formula	symmetry	system	functional	remark	result
(110) facet of CoAl, Al/Co-terminated, with adsorbed OH	-	slab cell with a surface area of 0.91 nm²	r2SCAN+rVV10//rev-vdW-DF2	not checked against measurements; the slab's lower magnetic state isn't used	average formation energy per adsorbate with respect to H2O and H2 gases, 1.1 adsorbates/nm² -1.08 eV; average formation energy per adsorbate with respect to H2O and H2 gases, 4.4 adsorbates/nm² -1.14 eV
amorphous Ga-Zn oxide (Ga:Zn = 5:1)	-	metal with a share of the trapped electrons at an O vacancy (charge 0)	LAK on r2SCAN geometries	such values missed their lab check; a learned potential made the glass	average magnitude of C_Q(⁷¹Ga) over 14 such Ga sites 23.9 MHz; lowest absolute value of e²qQ/h (C_Q) for ⁷¹Ga among 14 such sites occupied by gallium 12.1 MHz; ⁷¹Ga nuclear quadrupole coupling constant C_Q (largest absolute value, 14 sites with Ga in that position) 33.8 MHz; 1σ variability of the ⁷¹Ga QCC magnitude (C_Q) among 14 Ga sites 6.7 MHz; size of the quadrupole coupling C_Q of ⁷¹Ga (mean over the 11 sites where it's bonded to 3 O) 24.2 MHz; size of the quadrupole coupling C_Q of ⁷¹Ga (mean over the 3 sites where it's bonded to 4 O) 22.6 MHz
gaseous Sb(OH)3	-	name: trihydroxoantimony	PBE0-D3(BJ)//ωB97X-D3(BJ)	not checked against measurements	vertical ionization energy 10.28 eV; adiabatic IP 9.64 eV; electron affinity (adiabatic) 0.20 eV; anion VDE 1.90 eV
amorphous InGaZnO4 of low density (5.24 g/cm³)	-	In atom (with a share of the trapped electrons; neighbours O at 2.10, 2.20 and 2.29 Å; nearest metal In at 2.74 Å; 4.5 Å from the defect) at interstitial H (charge -1; as a hydroxyl; nearest metals Zn at 2.6 Å, In at 2.7 Å, In at 2.7 Å, Ga at 3.0 Å and Ga at 3.3 Å)	HSE06 on r2SCAN geometries	such values missed their lab check, which had only other elements; a learned potential made the glass; metals trap two of the electrons, and in HSE06 such forms are almost never as stable as charge +1; includes a lasting rearrangement of the glass	nuclear quadrupole interaction constant C_Q(¹¹⁵In) -452 MHz; quadrupolar asymmetry 0.24
clean Pt(111)	-	reaction Mo(MeCp)(CO)2(NO) → C8H6MoNO3* + H* (by C-H scission; Mo(MeCp)(CO)2(NO) = dicarbonyl(methylcyclopentadienyl)(nitrosyl)molybdenum), in-plane cell area 1.07 nm²	RPBE//r2SCAN+rVV10	r2SCAN+rVV10 missed its lab check on barriers; its electronic state is in doubt	barrier height measured from the adsorbed state 1.13 eV; apparent activation energy relative to the separated reactants 0.57 eV
amorphous SiO2 with 4.1 OH groups/nm²	-	W atom (in F5W; bonded to 5 F, and to O of the surface) of reacted WF6 (split into F5W (on O) and F (on Si)), adsorbed at an areal density of 0.69/nm²	r2SCAN ΔSCF on r2SCAN+rVV10 geometries	its lab check passed, but had no case like this; one small patch, and a learned potential made the glass; the surface is metastable, as it has a lower form; its calibration, in a metal, may not carry over; other products may be lower; less sure, as electrons probably drifted into a level that the hole pulls down; functionals disagree widely; less sure for a transition metal in a compound	BE(W 4f7/2) relative to E_vac of the surface prior to adsorption (single-line experimental calibration) 44.20 eV
pristine tetragonal SrTiO3(001) with TiO2 termination	-	etch step CF4(g) → CF2 (on 1 O) + 2 F (each on 1 Ti) (CF4 breaking its C-F bond), 1.21 nm² slab cell	r2SCAN+rVV10	-	Bader charge on the reacting Ti atom in the transition state 2.32 e; Bader charge on the reacting O atom in the transition state -1.15 e; Bader charge on the reacting C atom in the transition state 2.21 e; Bader charge on the reacting F atom in the transition state -0.58 e
amorphous Al2O3 with 7.2 OH per nm²	-	reaction O-H* + SiMe(NMe2)3 → O-SiMe(NMe2)2* + HNMe2 (SiMe(NMe2)3 = tris(dimethylamino)(methyl)silane), 1.11 nm² cell, gas at 10 Pa	transition-state theory on optB88-vdW//r2SCAN+rVV10	r2SCAN+rVV10 missed its lab check on sticking probabilities; a higher saddle may lie on the way; one patch of a glass that a learned potential made; the slab has a lower form	Arrhenius activation energy of the reaction from the adsorbed state at 250 °C 0.62 eV; decadic logarithm of the rate coefficient in s⁻¹ for reaction out of the adsorbed state at 250 °C 5.7; log10 γ (γ = reaction probability per collision) at 250 °C -6.4
amorphous In-Ga-Zn-O (In:Ga:Zn = 4:1:1)	-	In atom (bonded to 6 O; to 5 O without the defect; 3.14 Å from the defect) at interstitial H (charge -1; as a hydroxyl; nearest metals Ga at 2.5 Å, In at 2.6 Å, In at 2.7 Å, Ga at 2.8 Å and In at 3.1 Å)	DFT-r2SCAN	not checked against measurements; a learned potential made the glass; metals trap two of the electrons, and in HSE06 such forms are almost never as stable as charge +1; includes a lasting rearrangement of the glass; without the cell's charged background, about 0.2 eV higher per unit of positive charge; with the core hole its sign may differ	initial-state In 1s core-level shift (CLS) from the mean In binding energy in the defect-free film 0.07 eV; In 1s binding energy shift in the initial-state approximation, relative to the same atom without the defect 0.00 eV
monoclinic HfO2	P21/c	F on O's site next to a vacancy of O, on the O site with 4 Hf neighbours at a mean 2.20 Å and the O site with 3 Hf neighbours at a mean 2.08 Å, net spin 1 μB at charge +2 and 0 μB at charge +1, in a metastable form at charge +2	DFT-HSE06	the pair isn't bound at some charges; the host also self-traps holes; such barriers missed their lab check, and real ones can be far lower	classical hole-capture energy barrier from the crossing of the configuration-coordinate curves, initial charge +1 1.60 eV; hole capture barrier from Marcus theory (initial charge state +1) 1.45 eV
P21/c-phase ZrO2 with 6.25% of cation sites La, 3.12% of cation sites Ce and 1.56% of O sites vacant to compensate charge	-	zero stress, one Zr29La2CeO63 special quasirandom structure (SQS)	DFT-PBEsol	not checked against measurements	ΔE vs. Pca2_1 -22.4 meV per formula unit
isolated neutral Ar–Ba atom pair	-	lowest of the calculated electronic states	scalar-relativistic r2SCAN	-	highest occupied orbital eigenvalue εH at 2 Å -2.85 eV; highest occupied orbital eigenvalue εH at 2.2 Å -2.86 eV; highest occupied orbital eigenvalue εH at 2.4 Å -2.88 eV; highest occupied orbital eigenvalue εH at 2.6 Å -2.90 eV; highest occupied orbital eigenvalue εH at 2.8 Å -2.93 eV; highest occupied orbital eigenvalue εH at 3 Å -2.96 eV
Si0.5Ge0.5(100), with OH on each dimer's Si and H on its Ge, on alternate sides of the row	-	reaction Ge-H* + BuSH → Ge-SBu* + H2 (BuSH = butanethiol), 1.22 nm² cell, gas at 10 Pa	transition-state theory on optB88-vdW//r2SCAN+rVV10	r2SCAN+rVV10 missed its lab check on sticking probabilities; one random arrangement of the alloy; with estimated vibrations	decadic logarithm of the rate coefficient in s⁻¹ for reaction out of the adsorbed state at 250 °C -1.8
amorphous In-Ga-Zn-O (In:Ga:Zn = 2:2:1)	-	Ga atom (bonded to 5 O; 3.96 Å from the defect) at interstitial H (charge -1; as H on metal; nearest metals In at 1.9 Å, In at 2.0 Å, In at 2.2 Å, Zn at 2.9 Å and Ga at 3.2 Å)	HSE06 on r2SCAN geometries	such values missed their lab check; a learned potential made the glass; usually not the lowest form at this charge	⁷¹Ga QCC (C_Q) 17.2 MHz
gas-phase reaction ZrCl3(iPr-amd) → ZrCl3 + iPr-amd	-	iPr-amd: N,N'-diisopropylacetamidinato	a collision-limit estimate on ωB97M-V//PBE0-D3(BJ)	not checked against measurements	upper-bound log10 k(p→∞) at 200 °C, with k in s⁻¹ -31.0; upper-bound log10 k(p→∞) at 300 °C, with k in s⁻¹ -22.1; upper-bound log10 k(p→∞) at 400 °C, with k in s⁻¹ -15.8
zinc-blende gallium monoarsenide	#216	Rh_Ga center	r2SCAN with HSE06 band edges	-	0–0 transition energy for hole capture starting from charge state -1 0.87 eV
(3 NH2 + 1 NH3) per 4 top Al atoms on AlN(0001)	-	reaction Mo(MeCp)(CO)2(NO) → Mo(MeCp)(CO)(NO)* + CO (Mo(MeCp)(CO)2(NO) = dicarbonyl(methylcyclopentadienyl)(nitrosyl)molybdenum), in-plane cell area 1.00 nm²	optB88-vdW//r2SCAN+rVV10	not checked against measurements; the polar slab has an unscreened field	reaction energy from the separated reactants to the adsorbed products 0.34 eV; reaction energy including product desorption, relative to the separated reactants 0.60 eV; E_des of the gaseous product 0.26 eV
process e⁻ + IrF3(NH2) → IrF3 + NH2⁻ (dissociative attachment, gas phase)	-	-	r2SCAN-D4//ωB97X-D3(BJ)	not checked against measurements	thermodynamic threshold energy at 0 K 2.83 eV
isolated neutral Se–Sb atom pair	-	lowest state found, E(AB) − E(A) − E(B)	scalar-relativistic LDA	not checked against measurements	interaction potential at an internuclear distance of 0.7 Å 847.8 eV; interaction potential at an internuclear distance of 0.8 Å 515.7 eV; interaction potential at an internuclear distance of 0.9 Å 314.4 eV; interaction potential at an internuclear distance of 1 Å 195.9 eV; interaction potential at an internuclear distance of 1.1 Å 125.3 eV; interaction potential at an internuclear distance of 1.2 Å 81.42 eV
a single Co adatom on bare GaN(10-10)	-	unreacted with the surface	r2SCAN+rVV10	this method missed its lab check	adatom binding energy Eb, free-atom reference (positive = bound) 2.80 eV
otherwise H-covered Si(001)-2×1	-	reaction Ga(C2H5)2* → GaH(C2H5)* + C2H4(g) (β-hydride elimination; the group's β H atom goes to the Ga atom that bore the alkyl) at the two atoms of one dimer (Si-Ga(C2H5)2 and Si-H), 2.36 nm² cell	HSE06-D3(BJ)//r2SCAN+rVV10 with a ωB97M-V cluster correction	not checked against measurements; the products lie above the transition state; the saddle covers only part of the step	activation barrier (from the start of the path) 1.54 eV; overall barrier for reaction and desorption, taken as the largest uphill energy difference from any earlier to any later state 1.54 eV
Ir (iridium)	#225	N_i at the 1/2⟨110⟩ 60° dislocation, Burgers vector b = 1/2⟨110⟩, ξ = ⟨110⟩, glide on (111), linear defect density of 1 per 8.1 Å	RPBE on PBEsol geometries	the same calculation in r2SCAN missed its lab check in other metals	binding energy to the dislocation (positive = attractive) 1.59 eV
single Cu adatom on the Mo(110) surface alloy with 25 at.% Ti in the outermost layer	-	-	r2SCAN+rVV10	not checked against measurements; the added element's arrangement is assumed	activation energy for adatom hopping along the easiest direction 0.413 eV
distorted cubic TaN(100) without adsorbates	-	C atom (bonded to 3 H and Si; one of 4 alike) of intact adsorbed SiMe3(NHSiMe3), adsorbed at an areal density of 0.65/nm²	r2SCAN on r2SCAN+rVV10 geometries	the thin slab distorts; the surface is metastable, as it has a lower form; at best metastable, as a reacted form is lower	Bader charge on C in the ground state -0.69 e; peak-to-peak variation of the initial-state carbon 1s shift among like atoms 0.11 eV